Pd₅Au (Cmmm) by PET-OMat-S (machine-learned potential) -> G_Hill 34.41 GPa, VRH Young's modulus 96.31 GPa, Poisson's ratio (Hill) 0.399, speed of sound (longitudinal, polycrystalline) 4.004 km s⁻¹, S-wave velocity of the polycrystalline material 1.639 km s⁻¹, θD from the mean sound velocity 220.3 K
La₂Sc₄As₂S (Cm) by r²SCAN -> bulk modulus B 57 GPa
CaScGa (P4/nmm), neutral Ca vacancy (V_Ca), 24-atom cell, from the pure elements by HSE06 (remark: doubtful: it includes the strain energy of another functional's geometry) -> formation energy E_f 2.84 eV
Mo2GaC MAX phase (P63/mmc), V substituting for Mo, 1 in 16 by r²SCAN+SOC -> electronic density of states near the Fermi level (within about 0.4 eV) 0.564 states/eV per atom
Rh₆SnSb (Fm3̄m), In at the Sn position (In_Sn), 1 in 4 by TM -> electronic density of states near the Fermi level (within about 0.4 eV) 0.977 states/eV per atom
Zr₃GaO (Cmcm) by SOGGA -> E_form -1.48 eV atom⁻¹
K₃Rb₅Pd₄S₄Se₄ (P1) by r²SCAN (remark: doubtful) -> directional harmonic mean hole mass ⟨1/mh*⟩⁻¹ 1.298 m_e
HgS (Pmn21), Cd substituting for Hg (4-fold site), 1 in 12 by HSE06+D3(BJ) -> calculated largest energy gap near the Fermi level 1.243 eV, calculated energy gap between occupied and unoccupied states 1.243 eV; vs lab value: undoped HgS (cinnabar (alpha), P3121): band gap 2.1 eV (direct)